- Al2 Cu1 Ir1 [P6$_{3}$mc]: DFT (PBEsol) ρ(300 K) 13.8 uOhm cm
- In1 N1 V2 [P6$_{3}$/mmc], cell parameters taken from Ti$_{2}$InN: DFT (PBEsol) ρ(300 K) 54.1 uOhm cm
- Nb1 Ta2 W5 [I4/mmm]: DFT (r2SCAN) ρ(300 K) 4.1 uOhm cm
- C3 Mo2 Si3 W4 [P3m1]: DFT (r2SCAN) ρ(300 K) 55.2 uOhm cm
- Ag1 Pt1 Y2 [Fm-3m]: DFT (PBEsol) (remark: doubtful: two programs disagree under PBEsol) ρ(300 K) 21.3 uOhm cm
- Co2 P2 Ta1 [P-3m1]: DFT (r2SCAN) ρ(300 K) 20.7 uOhm cm
- C4 Ta3 Zr1 [P-6m2]: DFT (r2SCAN) ρ(300 K) 52.5 uOhm cm
- As1 Ti1 [P6$_{3}$/mmc], uniaxial [11-20] strain of +4.5%: DFT (PBEsol) ρ(300 K) 38.0 uOhm cm
- B6 Mg1 Ti2 [P6/mmm]: DFT (PBEsol) ρ(300 K) 9.8 uOhm cm
- Cd5 Pt1 [P-62m], cell parameters taken from PtAg$_{5}$: DFT (r2SCAN) ρ(300 K) 4.4 uOhm cm
- C2 Sc2 Ta1 [C2/c]: DFT (PBEsol) ρ(300 K) 26.7 uOhm cm
- Al3 Mg1 Ru2 [P4/mmm]: DFT (r2SCAN) ρ(300 K) 8.3 uOhm cm
- Cu1 Hf1 Zr1 [I4mm]: DFT (r2SCAN) ρ(300 K) 31.9 uOhm cm
- PtAu2In [P4/mmm]: DFT (PBEsol) (remark: doubtful) ρ(300 K) 17.8 uOhm cm
- Ag1 Cu6 Ge1 [P-6m2]: DFT (r2SCAN) ρ(300 K) 9.0 uOhm cm
- bcc K, -2% biaxial strain parallel to (001): DFT (PBEsol) ρ(300 K) 5.7 uOhm cm [observed: unstrained K (Im-3m): resistivity 6.3 μΩ cm (273 K)]